Computed values

Within PBEsol, GeSnO4 (P21/c) is found to have a calculated band gap of 1.1 eV.